Calculated properties

a-InGaZnO4 at a low density of 4.75 g/cm³, 24 Zn atoms, quenched sample no. 1, free of defects by DFT-r2SCAN (remark: not checked against measurements; a learned potential made the glass) → mean initial-state ΔE_B(Zn 1s) for the 4 sites with Zn–O coordination number 3 (zero at the mean of all Zn sites) 0.50 eV, mean initial-state ΔE_B(Zn 1s) for the 19 sites with Zn–O coordination number 4 (zero at the mean of all Zn sites) -0.08 eV
gaseous SiH3O, name: siloxy radical by binary-encounter-Bethe (BEB) theory on Hartree-Fock orbitals with an ωB97M-V threshold → peak electron-impact TICS 5.14 Å²
Ba + Lu system (two neutral atoms in free space), spin treatment: unrestricted, state: lowest found by scalar-relativistic ωB97M-V (remark: unlike r2SCAN's) → twice the total spin projection (2S_z) at 0.5 Å 3, twice the total spin projection (2S_z) at 1.4 Å 3, twice the total spin projection (2S_z) at 1.5 Å 3, twice the total spin projection (2S_z) at 2 Å 1
polar Pca2₁ phase of Hf0.5Zr0.5O2 with 6.25 cat.% Ga and compensating vacancies on 1.56% of O sites, (001) film, equibiaxial strain +1%, one SQS realization, cell contents Hf15Zr15Ga2O63 by r2SCAN+rVV10 → crystal volume per cation-sublattice site 33.82 Å3, average polar anion displacement relative to the fluorite structure 0.236 angstrom, σ_∥ (mean in-plane stress, tensile positive) 4.0 GPa
the gas-phase reaction InMe3(NH2Me) → InMe3 + MeNH2 by a collision-limit estimate on ωB97M-V//PBE0-D3(BJ) (remark: not checked against measurements) → log10 k_∞ (s⁻¹), upper bound, 200 °C 10.0, log10 k_∞ (s⁻¹), upper bound, 300 °C 11.3, log10 k_∞ (s⁻¹), upper bound, 400 °C 12.3
adsorbed CHCCH on W(110) by r2SCAN+rVV10//rev-vdW-DF2 (remark: the same calculation in rev-vdW-DF2 missed its lab check) → formation energy relative to CH4(g) and H2(g) 1.84 eV
rock-salt magnesia, Re_Mg defect by DD-RSH-CAM (remark: a charge may not be stable; the carriers may be the host's own) → maximum stable charge state, q_max 5 e
gas-phase reaction AgCl(C2Me2) → AgCl + butyne, C2Me2: 2-butyne, butyne: 2-butyne by a collision-limit estimate on ωB97M-V//PBE0-D3(BJ) (remark: not checked against measurements) → log10 k_∞ (s⁻¹), upper bound, 200 °C 5.2, log10 k_∞ (s⁻¹), upper bound, 300 °C 7.3, log10 k_∞ (s⁻¹), upper bound, 400 °C 8.7
the reaction Al(CH3)3* → Al(CH3)2* + CH3* on Al/Ni-terminated NiAl(110) precovered with 8.5 CO per nm², 0.94 nm² cell by rev-vdW-DF2 (remark: this method missed its lab check on clean surfaces' barriers; it may split as it lands; the barrier may be far too high, as the top wasn't joined to the reactant; no saddle, as the path falls straight to the products) → forward barrier on the proposed reaction coordinate, measured from the adsorbed reactant 0.29 eV
H-loss channel forming Ta(O)H⁻ in DEA to gaseous Ta(O)H2 by B2GP-PLYP-D3(BJ)//ωB97X-D3(BJ) (remark: not checked against measurements; spin-contaminated) → thermochemical reaction threshold ΔE(0 K) 2.03 eV
(101) face of alpha-cristobalite SiO2 carrying 4.9 hydroxyls per square nanometre as single silanols, C atom (in C8H21HfN2O; bonded to 2 H, N and C; one of 4 alike) of the adsorbed product of the step O-Hf(NEt2)3* + H2O → O-Hf(NEt2)2(OH)* + HNEt2 (earlier: Hf(NEt2)4 binds at O-H and loses NEt2 as HNEt2), adsorbate coverage of 0.61 per nm² by r2SCAN+rVV10 (remark: the product may have lower forms) → internuclear distance of the carbon-hydrogen bond 1.10 angstrom, internuclear distance of the carbon-nitrogen bond 1.46 angstrom, length of the C–C bond 1.53 angstrom, z − z(top heavy atom of the adsorbate-free surface) 2.1 angstrom
the gas-phase dissociation Si(OEt)2 → Si(OEt) + OEt by CCSD(T)//ωB97X-D3(BJ) (remark: not checked against measurements; a structure keeps a stray imaginary mode) → bond dissociation energy (BDE) at 0 K 4.82 eV
a-HfO2 slab with 6.7 surface OH per nm², inhibitor layer of 1,3-dimethylimidazol-2-ylidene (bound by IMe + H* → C5H9N2*), slab cell with a surface area of 1.19 nm² by optB88-vdW//r2SCAN+rVV10 (remark: r2SCAN+rVV10 missed its lab check on layers' densities and losses; one more molecule would fit; one patch of a glass that a learned potential made) → coverage at saturation, defined by site exhaustion or by further molecules gaining over 0.5 eV less than the first 0.8 molecules per nm²
beta-gallia, Na_Ga defect, 4i site, CN = 6 (O), d_avg = 1.99 Å, each μ equal to that of the pure element by rev-vdW-DF2 with HSE06 band edges (remark: not checked against measurements) → formation energy ΔE_f with the Fermi level at the center of the bandgap 4.17 eV, equilibrium charge state for a mid-gap Fermi level -2 e
wurtzite Al0.67Sc0.33N with Y on 8.33% of the cation sites, (0001) film at -3% biaxial strain, one quasi-random Al28Sc16Y4N48 cell, uniform polarization reversal through the layered hexagonal structure by DFT (LDA) (remark: not checked against measurements) → barrier height for polarization switching 313.6 meV per formula unit, energy of the switched state relative to the initial state, with the dopant sites unchanged 7.0 meV per formula unit
In-Ga-Zn oxide (amorphous, 5:1:3 metal atomic ratio), Zn atom (neighbours O at 1.98, 1.99 and 1.99 Å; H at 1.63 Å; nearest metal Zn at 2.86 Å; 1.63 Å from the defect) at interstitial H (charge -1; as H on metal; nearest metals Zn at 1.6 Å, Zn at 1.7 Å, Zn at 2.9 Å, In at 2.9 Å and Ga at 3.0 Å) by r2SCAN ΔSCF (remark: not checked against measurements; a learned potential made the glass; usually not the lowest form at this charge; without the cell's charged background, about 0.2 eV higher per unit of positive charge) → Zn 2p core-level binding energy shift relative to the Zn average in the defect-free film -0.11 eV